## orthorhombic Hg2ZnSeTe2 (Imm2), -3.6% axial strain along [100] at fixed cross-section
Stillinger-Weber (force field) results
energy relative to the unstrained cell: 7.191 meV/atom
uniaxial stress, positive in tension: -2.258 GPa

## tetragonal Pb2BiNbO6 (P4/mmm)
MACE-MPA-0 (machine-learned potential) results
lowest optical phonon at the zone centre (negative if imaginary): -265.3 cm⁻¹

## cubic Ra2LaMoO6 (Fm-3m), -0.5% biaxial strain parallel to (001)
DFT-PBEsol results
remark: without LO-TO splitting
highest zone-center phonon: 760 cm-1

## CaGa2Se4 (Cccm)
DFT-HSE06 results
theoretical band gap: 2.70 eV

## Mg4IrPtAl2 (P-6m2)
DFT-r2SCAN results
density of states within about 0.2 eV of the Fermi level: 0.415 states/eV per atom

## BaCdOSe (P63mc), +1.5% biaxial strain in the (0001) plane, other dimensions held
r2SCAN+D4 results
theoretical smallest direct gap: 2.046 eV

## hexagonal TiSe (P-6m2)
DFT-HSE06 results
density of states within about 0.2 eV of the Fermi level: 0.119 states/eV per atom

## AlBP2 (P-4m2), +1% biaxial strain in the (001) plane
PET-OMAD-S (machine-learned potential) results
volume: 15.9 Å³/atom

## Hg3SSe2 (Cmc21)
DFT-PBEsol results
lattice constant a: 12.83 Å
lattice constant b: 7.402 Å
lattice constant c: 6.984 Å
density: 7.929 g/cm³
mean distance to the nearest neighbour: 2.581 Å

## tetragonal Ti4MoCu3 (P4mm)
rMS-RPBEl results
density of states within about 0.2 eV of the Fermi level: 0.867 states/eV per atom

## trigonal V2TiSiC4 (P3m1), +2.25% strain applied along the [0001] axis
DFT-HSE06 results
lowest optical phonon at the zone centre (negative if imaginary): 103.8 cm⁻¹

## orthorhombic AuC2N3 (Cmcm), -1.2% biaxial strain parallel to (001)
DFT (LDA) results
theoretical smallest direct gap: 2.425 eV

## monoclinic YScC (P2/m), +1.6% strain applied along the [010] axis
DFT-HSE06 results
lowest optical phonon at the zone centre (negative if imaginary): 118.3 cm⁻¹

## ZnAl2Se4 (P-42m), -0.75% uniaxial strain along [110]
EV93 results
mean electronic relative permittivity: 5.756
long-wavelength refractive index (mean over directions): 2.399

## orthorhombic Sc2InGaN4 (Cmmm)
PBEsol on HSE06 bands + spin-orbit coupling results
electron mobility at 300 K (mean over directions): 1408 cm²/(V s)

## rhombohedral LaAuPd2 (R3m)
OFR2 results
volume: 21.0 Å³/atom

## orthorhombic CoBiS (Pmn2_1)
DFT (LDA) results
volume: 17.4 Å³/atom

## cubic AgPtSb (F-43m), with the lattice vectors of CuPtSb
DFT-r2SCAN results
remark: doubtful
electron-phonon coupling constant λ: 1.784
electrons' mean free path at 300 K: 2.546 nm

## Y2Fe2BC (Imma)
DFT-r2SCAN results
mean distance from C to its 4 nearest neighbours: 1.930 Å

## GaAl4As3Bi2 (R3m)
DFT-r2SCAN results
remark: without LO-TO splitting
highest zone-center phonon: 364 cm-1

## LaCoPoO6 (P312), +1.5% biaxial strain in the (0001) plane
DFT-HSE06 results
theoretical band gap: 2.70 eV

## rhombohedral KBrCl2 (R-3m)
PET-MAD-S 1.6 (machine-learned potential) results
lowest optical phonon at the zone centre (negative if imaginary): 61.68 cm⁻¹

## trigonal Li2TiN2 (P-3m1)
r2SCAN+D3(BJ)-ATM results
static dielectric constant: 128.1

## CaSr4 (R-3m)
PET-OMAD-S (machine-learned potential) results
bulk modulus: 13 GPa